Calculated properties

* tetragonal SrTiO₃ (I4/mcm, #140), manganese-on-titanium substitution, charge 0, spin 3/2, about C1 symmetry, nucleus: O with 1 Ti at 1.91 Å, 1 Mn at 1.96 Å and 3 Sr at 2.68 to 2.77 Å, 1.96 Å from the atom with the most spin: r2SCAN on HSE06 geometries (remark: some of the distortion may be the host's own; its structure isn't quite that of the measured centre) e²qQ/h for ¹⁷O -3.35 MHz, net unpaired spin inside the atomic Voronoi polyhedron 0.016 electrons
* monoclinic HfO2 (P21/c), In on Hf's site next to Zr on Hf's site, charge +1, spin 1, about C1 symmetry, nucleus: O with 2 Hf at 2.07 to 2.11 Å and 1 O at 2.32 Å, 2.98 Å from the atom with the most spin: r2SCAN on HSE06 geometries e²qQ/h for ¹⁷O -10.0 MHz, net unpaired spin inside the atomic Voronoi polyhedron 0.566 electrons
* ZrSiO₄ (I4₁/amd, #141), aluminum-on-silicon substitution, charge 0, spin 1/2, about Cs symmetry, nucleus: O with 1 Al at 1.82 Å and 2 Zr at 2.22 to 2.36 Å, with the most spin: r2SCAN on HSE06 geometries (remark: a lower, rearranged state exists) e²qQ/h for ¹⁷O -11.5 MHz, net unpaired spin inside the atomic Voronoi polyhedron 0.692 electrons
* rutile TiO₂ (P4₂/mnm, #136), osmium-on-titanium substitution, charge 0, spin 1, about D2h symmetry, nucleus: O with 3 Ti at 1.90 to 1.99 Å, 5.39 Å from the atom with the most spin, mean of 4 alike: hybrid DFT (HSE06) (remark: the sign means little, as η is near 1) e²qQ/h for ¹⁷O 1.71 MHz, asymmetry parameter η 0.94
* MgO, iron-on-magnesium substitution, charge +1, spin 5/2, about Oh symmetry, nucleus: O with 1 Fe at 2.05 Å and 5 Mg at 2.12 to 2.18 Å, 2.05 Å from the atom with the most spin, mean of 6 alike: r2SCAN on HSE06 geometries e²qQ/h for ¹⁷O -1.56 MHz, net unpaired spin inside the atomic Voronoi polyhedron 0.127 electrons
* ZnO, sulfur-on-oxygen substitution, charge +1, spin 1/2, about C1 symmetry, nucleus: O with 4 Zn at 1.96 to 1.98 Å, 3.24 Å from the atom with the most spin: r2SCAN on HSE06 geometries (remark: this charge is never the stable one; not fully relaxed; probably depends on the cell's size; sensitive to the k-mesh) e²qQ/h for ¹⁷O -1.15 MHz, net unpaired spin inside the atomic Voronoi polyhedron 0.019 electrons
* 4H-SiC, oxygen-on-carbon substitution next to a gallium-on-silicon substitution, 4H polytype, charge 0, spin 1/2, on the hexagonal site of Si and the quasi-cubic site of C, about C1 symmetry, nucleus: O with 2 Si at 1.76 Å and 1 Ga at 2.15 Å, part of the defect, 2.45 Å from the atom with the most spin: hybrid DFT (HSE06) (remark: the sign means little, as η is near 1) e²qQ/h for ¹⁷O -4.01 MHz, asymmetry parameter η 0.93
* alpha-Al₂O₃, nitrogen-on-oxygen substitution next to a calcium-on-aluminum substitution, charge -1, spin 1/2, about C1 symmetry, nucleus: O with 3 Al at 1.81 to 1.93 Å and 1 Ca at 2.29 Å, 2.72 Å from the atom with the most spin: r2SCAN on HSE06 geometries e²qQ/h for ¹⁷O 3.20 MHz, net unpaired spin inside the atomic Voronoi polyhedron 0.012 electrons
* alpha-quartz SiO₂ (P3₂21, #154), sulfur-on-oxygen substitution next to an arsenic-on-silicon substitution, charge 0, spin 1/2, about C1 symmetry, nucleus: O with 2 Si at 1.62 Å, 2.94 Å from the atom with the most spin: r2SCAN on HSE06 geometries e²qQ/h for ¹⁷O -5.43 MHz, net unpaired spin inside the atomic Voronoi polyhedron 0.014 electrons
* HfSiO₄ (I4₁/amd, #141), hydrogen at an interstitial site next to a fluorine-on-oxygen substitution, charge -1, spin 1/2, about C1 symmetry, nucleus: O with 1 Si at 1.65 Å and 2 Hf at 2.16 to 2.22 Å, 4.43 Å from the atom with the most spin: r2SCAN on HSE06 geometries (remark: this charge is never the stable one; the sign means little, as η is near 1) e²qQ/h for ¹⁷O 3.11 MHz
* beta-Ga₂O₃ (C2/m, #12), indium-on-gallium substitution next to a calcium-on-gallium substitution, charge 0, spin 1/2, on the Ga site with 6 O at a mean 2.00 Å and the Ga site with 6 O at a mean 2.00 Å, about C1 symmetry, nucleus: O with 2 Ga at 1.90 to 2.06 Å and 1 Ca at 2.32 Å, with the most spin: r2SCAN on HSE06 geometries e²qQ/h for ¹⁷O -11.3 MHz, net unpaired spin inside the atomic Voronoi polyhedron 0.712 electrons
* InGaZnO₄ (P2/m, #10), fluorine at an interstitial site next to a tungsten-on-indium substitution, Ga and Zn ordered in rows, charge +1, spin 1/2, on the In site with 6 O at a mean 2.19 Å, about Cs symmetry, nucleus: O with 1 W at 2.02 Å, 1 Zn at 2.08 Å and 2 In at 2.23 to 2.24 Å, 2.02 Å from the atom with the most spin, mean of 2 alike: r2SCAN on HSE06 geometries (remark: sensitive to the k-mesh) e²qQ/h for ¹⁷O 1.49 MHz, net unpaired spin inside the atomic Voronoi polyhedron 0.050 electrons
* m-ZrO₂, technetium-on-zirconium substitution, charge -1, spin 1, about C1 symmetry, nucleus: O with 3 Zr at 2.13 to 2.25 Å and 1 Tc at 2.22 Å, 2.22 Å from the atom with the most spin: r2SCAN on HSE06 geometries e²qQ/h for ¹⁷O -1.64 MHz, net unpaired spin inside the atomic Voronoi polyhedron 0.028 electrons
* rutile GeO₂, yttrium-on-germanium substitution, charge +1, spin 1, about C2v symmetry, nucleus: O with 2 Ge at 1.82 Å and 1 Y at 2.11 Å, 2.88 Å from the atom with the most spin, mean of 2 alike: PBEsol on HSE06 geometries (remark: not a gapped ground state in this method; the sign means little, as η is near 1) e²qQ/h for ¹⁷O -5.72 MHz
* HfZrO₄ (Pc, #7), hydrogen at an interstitial site next to a strontium-on-hafnium substitution, polar orthorhombic phase, Hf and Zr in alternate (001) planes, charge 0, spin 1/2, about C1 symmetry, nucleus: O with 1 O at 2.08 Å, 2 Zr at 2.21 to 2.31 Å and 2 Hf at 2.23 to 2.24 Å, 2.08 Å from the atom with the most spin: r2SCAN on HSE06 geometries (remark: this charge is never the stable one) e²qQ/h for ¹⁷O -5.25 MHz, net unpaired spin inside the atomic Voronoi polyhedron 0.354 electrons
* cubic Y2O3 (Ia-3), N on O's site next to a vacancy of Y, charge -3, spin 1/2, on the Y site with 6 O at a mean 2.28 Å, about C1 symmetry, nucleus: O with 4 Y at 2.27 to 2.29 Å, 3.15 Å from the atom with the most spin: r2SCAN on HSE06 geometries e²qQ/h for ¹⁷O -0.91 MHz, net unpaired spin inside the atomic Voronoi polyhedron 0.007 electrons
* bixbyite In₂O₃, fluorine-on-oxygen substitution next to a carbon-on-oxygen substitution, charge 0, spin 1/2, about C1 symmetry, nucleus: O with 4 In at 2.14 to 2.33 Å, 2.79 Å from the atom with the most spin: r2SCAN on HSE06 geometries (remark: this charge is never the stable one) e²qQ/h for ¹⁷O 2.44 MHz, net unpaired spin inside the atomic Voronoi polyhedron 0.099 electrons
* rutile SnO₂, rhenium-on-tin substitution, charge +2, spin 1/2, about D2h symmetry, nucleus: O with 3 Sn at 2.05 to 2.10 Å, 3.78 Å from the atom with the most spin, mean of 4 alike: r2SCAN on HSE06 geometries e²qQ/h for ¹⁷O 6.61 MHz, net unpaired spin inside the atomic Voronoi polyhedron 0.012 electrons